Simulation summary

Task: estimate the DFT-r2SCAN result for YCuGe3 (space group P2/m).
Answer: DOS at the Fermi level 0.19 per eV per atom

Task: estimate the r²SCAN+rVV10 result for La6As2P3Te (space group C2/m).
Answer: DOS at the Fermi level 0.21 per eV per atom

Q: What does r²SCAN+rVV10 give for BaMgRuP (space group P4/nmm)?
A: The DOS at the Fermi level is 0.40 per eV per atom.

Q: What does r²SCAN+rVV10 give for Y5SnSe4 (space group I4/m)?
A: The DOS at the Fermi level is 0.39 per eV per atom.